{"formula": "InGaSSe", "sg": "Cm", "xc": "rVV10", "harmonic mean of the directional hole effective masses [m_0]": 0.149}
{"formula": "Hg3Zn3SeS3Te2", "sg": "Cm", "xc": "PET-OMat-S (machine-learned potential)", "formation energy [eV/atom]": -0.4}
{"formula": "Cd2Zn3Al", "sg": "R-3m", "xc": "vdW-DF-cx", "cell volume per atom [A^3/atom]": 18}
{"formula": "SnHf3CGe3", "sg": "P3m1", "xc": "DFT (r2SCAN)", "lowest q = 0 optical phonon frequency ν_opt (minus sign if imaginary) [cm-1]": -25.70}
{"formula": "CdZn3Se3Te", "sg": "P3m1", "xc": "DFT-PBEsol", "calculated electronic band gap [eV]": 0.4}
{"formula": "BaCdSe2O6", "sg": "R-3", "xc": "SevenNet-0+D3(BJ) (machine-learned potential)", "formation energy [eV/atom]": -1.5}
{"formula": "HgZnSSe", "sg": "R3m", "case": "-0.5% biaxial strain in the (0001) plane", "xc": "DFT (LDA)", "cell volume per atom [A^3/atom]": 23}
{"formula": "OsC4O4", "sg": "Ibam", "xc": "DD-RSH-CAM+SOC", "calculated minimum direct band gap [eV]": 4.543}
{"formula": "ZrSiC2", "sg": "P63mc", "xc": "PET-OMAD-S+D3(BJ) (machine-learned potential)", "B0 [GPa]": 168}
{"formula": "AgPdSn2", "sg": "P4/mmm", "xc": "DFT-PBEsol", "density of states within about 0.2 eV of the Fermi energy [states/eV per atom]": 0.394, "⟨vF⟩ [10⁵ m/s]": 8.190, "elastic constant C11 [GPa]": 102.1, "elastic constant C12 [GPa]": 70.49, "elastic constant C13 [GPa]": 84.93, "elastic constant C33 [GPa]": 98.52}
{"formula": "MoPdZn2", "sg": "P4/mmm", "xc": "PET-OMat-S (machine-learned potential)", "lowest q = 0 optical phonon frequency ν_opt (minus sign if imaginary) [cm-1]": 99.70}
{"formula": "EuSi2", "sg": "P6/mmm", "xc": "PBEsol+SOC", "remark": "not the ground state", "magnetic moment [μB/atom]": 2.3}